We ran r²SCAN+rVV10 shifted to the HSE06 gap on CsCrP2Se5S2 (C2) and found that its long-wavelength limit of the optical refractive index n$_∞$ is 2.43, its optical permittivity ε$_{opt}$ is 5.92, its 589 nm refractive index is 2.65, its long-wavelength Δn is 0.243, its refractive-index anisotropy at 589 nm is 0.361 and its photon energy hν at the 1 per micron onset of direct absorption is 2.67 eV. We ran r²SCAN shifted to the HSE06 gap on CsCuPdF$_5$ (No. 74) and found that its long-wavelength limit of the optical refractive index n$_∞$ is 1.67, its optical permittivity ε$_{opt}$ is 2.80, its 589 nm refractive index is 1.72, its long-wavelength Δn is 0.082, its refractive-index anisotropy at 589 nm is 0.079 and its photon energy hν at the 1 per micron onset of direct absorption is 2.70 eV.